Simulation summary

DFT (r2SCAN) gives Zn$_{2}$MgSSe$_{2}$ (#36) a volume of 22.8 Å³/atom. DFT (PBEsol) gives K2CaIBr3 (Cm) (+1% uniaxial strain along [010]) a volume of 34.1 Å³/atom. DFT (LDA) predicts that ordered MgSe$_{0.5}$Te$_{0.5}$ (#156) has a volume of 28.6 Å³/atom. DFT (PBEsol) gives ThCs$_{2}$IBr$_{5}$ (#8) a volume of 39.3 Å³/atom. DFT (LDA) predicts that ordered In$_{0.4}$Ga$_{0.6}$As$_{0.8}$Sb$_{0.2}$ (#8) has a volume of 25.4 Å³/atom. hybrid DFT (HSE06) gives YB2C2 (I4/mcm) a volume of 10.1 Å³/atom. MS2 gives ZnPd$_{2}$Y (#225) a volume of 17.5 Å³/atom. TM gives Cd$_{2}$AgSc (#225) ((111) in-plane biaxial strain of +1.6%) a volume of 19.7 Å³/atom.